Computed values

Crystal; Symmetry; System; Functional; Result
Ga5PAs3Sb; R3m, rhombohedral; (11-20) surface plane, d_slab = 8.1 Å; r2SCAN meta-GGA; ionization potential 5.14 eV
Ba2TlNbO6; I4/m, tetragonal; indium on the thallium site, substitution level 1/4; r2SCAN meta-GGA; "unit-cell edge length a 5.924 angstrom; unit-cell parameter c 8.437 angstrom; ⟨dNN⟩ (dopant site, 6-fold coordination) 2.184 angstrom; relative change in mean atomic volume -1.032 %"
Ba6PtNi; P-31c, trigonal; palladium on the platinum site, substitution level 1/4; r2SCAN meta-GGA; N(E) within ~0.4 eV of EF 0.839 states/eV per atom
CaAg2SnS4; I-42m, tetragonal; neutral sulfur antisite on the tin site, pure-element reservoirs, 32-atom supercell; r²SCAN+D3(BJ); energy of formation 3.64 eV